Rb2MnBr5 (I4mm) was studied in r2SCAN+U+rVV10, where its average Bader volume of Rb equals 29.0 Å³, its average Bader volume of Mn equals 12.2 Å³ and its average Bader volume of Br equals 38.2 Å³. Within r2SCAN, CaRh₂In₂ (No. 127) is found to have an average Bader volume of Ca of 13.7 Å³, an average Bader volume of Rh of 22.8 Å³ and an average Bader volume of In of 18.0 Å³. SrNi₂Sn (No. 166) was studied in r2SCAN, where its average Bader volume of Sr equals 20.9 Å³, its average Bader volume of Ni equals 18.9 Å³ and its average Bader volume of Sn equals 27.4 Å³. Within r2SCAN, YRhBC (No. 129) is found to have an average Bader volume of Y of 13.6 Å³, an average Bader volume of Rh of 16.2 Å³, an average Bader volume of B of 5.7 Å³ and an average Bader volume of C of 17.4 Å³. Au₃Zn₄Ga (No. 123) was studied in r2SCAN, where its average Bader volume of Au equals 20.4 Å³, its average Bader volume of Zn equals 12.3 Å³ and its average Bader volume of Ga equals 15.2 Å³. Y₅As₄Te (No. 71) was studied in r2SCAN+rVV10, where its average Bader volume of Y equals 15.8 Å³, its average Bader volume of As equals 34.0 Å³ and its average Bader volume of Te equals 37.9 Å³. KYRuH6 (F-43m) was studied in r2SCAN, where its average Bader volume of K equals 15.7 Å³, its average Bader volume of Y equals 15.8 Å³, its average Bader volume of Ru equals 16.6 Å³ and its average Bader volume of H equals 8.1 Å³. Zr2Ti4Au3N3 (C2/c) was studied in r2SCAN, where its average Bader volume of Zr equals 13.5 Å³, its average Bader volume of Ti equals 9.4 Å³, its average Bader volume of Au equals 23.5 Å³ and its average Bader volume of N equals 12.0 Å³. Within r2SCAN, ZrGeSb (No. 129) is found to have an average Bader volume of Zr of 14.9 Å³, an average Bader volume of Ge of 20.8 Å³ and an average Bader volume of Sb of 27.9 Å³. Ba₄Ti₃O₁₀ (No. 139) was studied in r2SCAN, where its average Bader volume of Ba equals 21.6 Å³, its average Bader volume of Ti equals 7.0 Å³ and its average Bader volume of O equals 12.7 Å³. Within r2SCAN, BaAuIn (No. 187) is found to have an average Bader volume of Ba of 28.5 Å³, an average Bader volume of Au of 34.5 Å³ and an average Bader volume of In of 30.7 Å³. Ba2YHO3 (P4/nmm) was studied in r2SCAN, where its average Bader volume of Ba equals 26.9 Å³, its average Bader volume of Y equals 12.4 Å³, its average Bader volume of O equals 16.4 Å³ and its average Bader volume of H equals 17.2 Å³. Within r2SCAN, Ca₅Zn₄In (No. 123) is found to have an average Bader volume of Ca of 15.5 Å³, an average Bader volume of Zn of 33.5 Å³ and an average Bader volume of In of 40.3 Å³. Sc₃HfC₂Se₂ (No. 156) was studied in r2SCAN, where its average Bader volume of Sc equals 10.1 Å³, its average Bader volume of Hf equals 12.6 Å³, its average Bader volume of C equals 17.8 Å³ and its average Bader volume of Se equals 25.6 Å³. Ti₂PdSn (No. 123) was studied in r2SCAN, where its average Bader volume of Ti equals 12.1 Å³, its average Bader volume of Pd equals 22.1 Å³ and its average Bader volume of Sn equals 22.8 Å³. Within r2SCAN+rVV10, Li2ZnSiTe4 (I-4) is found to have an average Bader volume of Li of 4.1 Å³, an average Bader volume of Zn of 17.0 Å³, an average Bader volume of Si of 16.1 Å³ and an average Bader volume of Te of 47.3 Å³.